Calculated properties

A (010)-oriented surface of monoclinic Cs₂KRbS₆ (Cm, #8) (15.3 Å thick film) was studied in DFT (r2SCAN) (remark: doubtful: it includes the strain energy of another functional's geometry), where its surface energy γ equals 0.26 J/m².
Within optB88-vdW, a (010)-oriented surface of monoclinic AgGaSeTe (Cm, #8) (7.9 Å thick film) (remark: doubtful: it includes the strain energy of another functional's geometry) is found to have a surface energy γ of 0.26 J/m².
Within r²SCAN+D3(BJ), a (110)-oriented surface of orthorhombic Sc₂Ta₂GaAs (F222, #22) (9.1 Å thick film) (remark: doubtful: it includes the strain energy of another functional's geometry) is found to have a surface energy γ of 2.18 J/m².
A (100)-oriented surface of B27 TiSi (9.8 Å thick film) was studied in PW91 (remark: doubtful: it includes the strain energy of another functional's geometry), where its surface energy γ equals 2.39 J/m².
Within PET-OMat-S (machine-learned potential), a (010)-oriented surface of monoclinic Sb₂STe₂ (C2/m, #12) (8.3 Å thick film) (remark: doubtful: the cells may differ in a second way, such as a distortion that only some of them made, so their differences needn't come from the stated change) is found to have a surface energy γ of 0.12 J/m².
The (11-20) surface of SnSiC2 (R3m) (6.7 Å film) was studied in PET-OMat-S (machine-learned potential), where its surface energy γ equals 1.77 J/m².
A (11-20)-oriented surface of rhombohedral TiAlO₃ (R3c, #161) (7.4 Å thick film) was studied in MACE-MPA-0 (machine-learned potential), where its surface energy γ equals 1.20 J/m².
A (010)-oriented surface of monoclinic B₂NAs (C2/m, #12) (4.0 Å thick film) was studied in DFT (LDA) (remark: doubtful: it includes the strain energy of another functional's geometry), where its surface energy γ equals 1.59 J/m².